Computed values

- a-SiO2 (4.1 OH/nm²), bis(ethylcyclopentadienyl)ruthenium adsorbed on a full inhibitor layer of HCOOH (bound by HCOOH + OH* → CHO2* + H2O; 4.1 per nm²), 1.45 nm² cell: transition-state theory on rev-vdW-DF2//r2SCAN+rVV10 (remark: not checked against measurements; one patch of a glass that a learned potential made; the slab has a lower form; with estimated vibrations) Arrhenius E_des for intact molecular desorption at 250 °C 0.61 eV, decadic logarithm of the molecular desorption rate constant in s⁻¹ at 150 °C 10.9, decadic logarithm of the molecular desorption rate constant in s⁻¹ at 250 °C 12.4
- bare W(110), methoxo(methyl)bis(methylcyclopentadienyl)hafnium adsorbed on a full inhibitor layer of acetylacetone (enol) (bound by Hacac → C5H7O2* + ½ H2; 2.7 per nm²), 1.48 nm² cell: transition-state theory on r2SCAN+rVV10 (remark: not checked against measurements; with estimated vibrations) Arrhenius E_des for intact molecular desorption at 250 °C 0.71 eV, log10(A_des / s⁻¹) for molecular desorption at 250 °C 18.8, decadic logarithm of the molecular desorption rate constant in s⁻¹ at 150 °C 10.3, decadic logarithm of the molecular desorption rate constant in s⁻¹ at 250 °C 11.9, decadic logarithm of the molecular desorption rate constant in s⁻¹ at 350 °C 13.0
- clean (0001) facet of Ru, triisobutylaluminium adsorbed, 1.57 nm² cell: transition-state theory on rev-vdW-DF2//r2SCAN+rVV10 (remark: this method missed its lab check on desorption) Arrhenius E_des for intact molecular desorption at 250 °C 2.70 eV, decadic logarithm of the molecular desorption rate constant in s⁻¹ at 150 °C -11.9, decadic logarithm of the molecular desorption rate constant in s⁻¹ at 250 °C -5.7, decadic logarithm of the molecular desorption rate constant in s⁻¹ at 350 °C -1.6, decadic logarithm of the molecular desorption rate constant in s⁻¹ at 450 °C 1.4
- hydroxylated m-ZrO2(-111) with 4.5 bridging OH/nm², dichlorobis(cyclopentadienyl)hafnium adsorbed, 1.33 nm² cell: transition-state theory on optB88-vdW//r2SCAN+rVV10 (remark: not checked against measurements; includes a rearrangement of the surface) Arrhenius E_des for intact molecular desorption at 250 °C 1.51 eV, decadic logarithm of the molecular desorption rate constant in s⁻¹ at 150 °C 0.2, decadic logarithm of the molecular desorption rate constant in s⁻¹ at 250 °C 3.7, decadic logarithm of the molecular desorption rate constant in s⁻¹ at 350 °C 6.0, decadic logarithm of the molecular desorption rate constant in s⁻¹ at 450 °C 7.7
- clean (111) facet of Cu, p-toluidine adsorbed, 0.88 nm² cell: transition-state theory on r2SCAN+rVV10 Arrhenius E_des for intact molecular desorption at 250 °C 1.22 eV, log10(A_des / s⁻¹) for molecular desorption at 250 °C 17.8, decadic logarithm of the molecular desorption rate constant in s⁻¹ at 150 °C 3.2, decadic logarithm of the molecular desorption rate constant in s⁻¹ at 250 °C 6.0, decadic logarithm of the molecular desorption rate constant in s⁻¹ at 350 °C 7.9, decadic logarithm of the molecular desorption rate constant in s⁻¹ at 450 °C 9.3
- amorphous Si3N4 with 4.3 NH2 and 4.3 NH per nm², (1-ethyl-1,4-cyclohexadiene)(ethylbenzene)ruthenium adsorbed on a full inhibitor layer of butanal (bound by butanal → C4H8O*; 0.9 per nm²), 1.16 nm² cell: transition-state theory on HSE06-D3(BJ)//r2SCAN+rVV10 (remark: not checked against measurements; one patch of a glass that a learned potential made; the slab has a lower form; with estimated vibrations) Arrhenius E_des for intact molecular desorption at 250 °C 1.06 eV, decadic logarithm of the molecular desorption rate constant in s⁻¹ at 150 °C 6.4, decadic logarithm of the molecular desorption rate constant in s⁻¹ at 250 °C 8.9, decadic logarithm of the molecular desorption rate constant in s⁻¹ at 350 °C 10.5
- clean (100)-oriented TiN surface, MoO2Cl2 adsorbed on a full inhibitor layer of 3-hexyne (bound by hexyne → C6H9* + ½ H2; 2.8 per nm²), less one molecule per cell,, 1.78 nm² cell: transition-state theory on optB88-vdW//r2SCAN+rVV10 (remark: not checked against measurements; its electronic state is in doubt; with estimated vibrations) Arrhenius E_des for intact molecular desorption at 400 °C 3.73 eV, decadic logarithm of the molecular desorption rate constant in s⁻¹ at 250 °C -16.8, decadic logarithm of the molecular desorption rate constant in s⁻¹ at 400 °C -8.8, decadic logarithm of the molecular desorption rate constant in s⁻¹ at 550 °C -3.7
- amorphous HfO2 with 6.7 OH per nm², tetrakis(dimethylamido)hafnium adsorbed on a full inhibitor layer of butylphosphonic acid (bound by BuPO3H2 + OH* → PC4H10O3* + H2O; 3.3 per nm²), less one molecule per cell,, 1.19 nm² cell: transition-state theory on HSE06-D3(BJ)//r2SCAN+rVV10 (remark: not checked against measurements; one patch of a glass that a learned potential made; with estimated vibrations) Arrhenius E_des for intact molecular desorption at 250 °C 1.09 eV, decadic logarithm of the molecular desorption rate constant in s⁻¹ at 150 °C 6.1, decadic logarithm of the molecular desorption rate constant in s⁻¹ at 250 °C 8.6, decadic logarithm of the molecular desorption rate constant in s⁻¹ at 350 °C 10.3
- amorphous Al2O3 with 7.2 OH per nm², Mo(CO)6 adsorbed on a full inhibitor layer of methanesulfonic acid (bound by MeSO3H + OH* → CH3SO3* + H2O; 3.6 per nm²), 1.11 nm² cell: transition-state theory on ωB97M-V//r2SCAN+rVV10 (remark: not checked against measurements; one patch of a glass that a learned potential made; the slab has a lower form; with estimated vibrations) Arrhenius E_des for intact molecular desorption at 250 °C 0.50 eV, decadic logarithm of the molecular desorption rate constant in s⁻¹ at 150 °C 10.4, decadic logarithm of the molecular desorption rate constant in s⁻¹ at 250 °C 11.6, decadic logarithm of the molecular desorption rate constant in s⁻¹ at 350 °C 12.4